YbPt5 (Cm), biaxially strained by +1% in the (001) plane; r2SCAN; DOS within ~0.2 eV of E_F: 0.784 states/eV per atom
TiSiGe (Fdd2), +1% uniaxial deformation along [100]; optB88-vdW; DOS within ~0.2 eV of E_F: 0.370 states/eV per atom
SnReMoS6 (P3m1); SOGGA; DOS within ~0.2 eV of E_F: 0.464 states/eV per atom; near-E_F spin polarization: 49.21 %; maximum local spin moment: 0.652 μ_B
delta-AuSn; r2SCAN+SOC; DOS within ~0.2 eV of E_F: 0.318 states/eV per atom; mean magnitude of the group velocity on the Fermi surface: 11.33 10⁵ m/s
NbPt5Pd2 (I4/mmm), at the lattice parameters of NbPt5Cu2; MS-PBEl; DOS within ~0.2 eV of E_F: 0.833 states/eV per atom
MgIrRhAl (F-43m), biaxially strained by +3% in the (001) plane, cell otherwise fixed; r2SCAN; DOS within ~0.2 eV of E_F: 0.264 states/eV per atom; mean magnitude of the group velocity on the Fermi surface: 9.447 10⁵ m/s; energy difference ΔE with respect to the unstrained lattice: 32.02 meV atom⁻¹; ⟨σ_∥⟩ (tension positive): 11.64 GPa
Cu2Al (I4/mmm), at the lattice parameters of Ni2Al; WC; DOS within ~0.2 eV of E_F: 0.230 states/eV per atom; mean magnitude of the group velocity on the Fermi surface: 11.22 10⁵ m/s
W4N3 (Cmmm); r2SCAN; DOS within ~0.2 eV of E_F: 0.343 states/eV per atom
Sr2IrPtSi2 (P-4m2), shear strain of +5.4% between the [100] and [001] directions; PBEsol+SOC; DOS within ~0.2 eV of E_F: 0.341 states/eV per atom
Fe2InS2 (I4/mmm); AM05; DOS within ~0.2 eV of E_F: 0.300 states/eV per atom
UFeS3 (Cmcm), +2.4% uniaxial deformation along [001], cell otherwise fixed; OFR2; DOS within ~0.2 eV of E_F: 0.678 states/eV per atom; near-E_F spin polarization: 97.38 %; maximum local spin moment: 1.945 μ_B
Ti2HfS4Se2 (Cm), at 4 GPa; LDA; DOS within ~0.2 eV of E_F: 0.230 states/eV per atom
Rb2BaPtO4 (I-4m2); r2SCAN (remark: doubtful: a missing or small moment may come from starting with too little spin, or none); DOS within ~0.2 eV of E_F: 1.387 states/eV per atom
ScSb (P63/mmc); PBEsol; DOS within ~0.2 eV of E_F: 0.245 states/eV per atom; mean magnitude of the group velocity on the Fermi surface: 5.062 10⁵ m/s; G_VRH: 39.88 GPa; VRH Young's modulus: 100.9 GPa; elastic stiffness c11: 101.4 GPa; elastic stiffness c12: 48.57 GPa
YIn2AlSb4 (I4/mmm); SCAN+rVV10; DOS within ~0.2 eV of E_F: 0.496 states/eV per atom
VWMnGe (F-43m); PBEsol (remark: not the ground state; doubtful); DOS within ~0.2 eV of E_F: 0.832 states/eV per atom; mean magnitude of the group velocity on the Fermi surface: 3.149 10⁵ m/s